HSE06 on r2SCAN geometries gives an O atom (bonded to 1 In and 2 Zn at 1.87 to 2.02 Å) in low-density non-crystalline InGaZnO4 (mass density 5.24 g/cm³) (quenched, defect-free, sample ID 3) (remark: such values missed their lab check; a learned potential made the glass) a quadrupole coupling C_Q of ¹⁷O of 5.53 MHz.